According to r²SCAN+rVV10, TlTaO₃ (Pm3̄m) has a formation energy from the elements of -2.44 eV per atom.
At the DFT-r2SCAN level, ZrSe (P4/nmm) shows a formation energy from the elements of -1.40 eV per atom.
At the DFT-r2SCAN level, Ti₂Nb₂W₂HgBi (Cmcm) shows a formation energy from the elements of -0.07 eV per atom.
At the HSE06+D3 level, YO(NO3) (C2/m) shows a formation energy from the elements of -1.74 eV per atom.
At the r²SCAN+rVV10 level, Ga₇Te₈Cl₅ (P1) shows a formation energy from the elements of -0.67 eV per atom.
At the r²SCAN+rVV10 level, Pt₃Rh₆Se₁₆ (P1̄) shows a formation energy from the elements of -0.45 eV per atom.
According to r²SCAN+U, MoSi₂O₇ (Cccm) has a formation energy from the elements of -2.59 eV per atom.
According to DFT-r2SCAN, Fe₈CuGa (P4/mmm) has a formation energy from the elements of 0.01 eV per atom.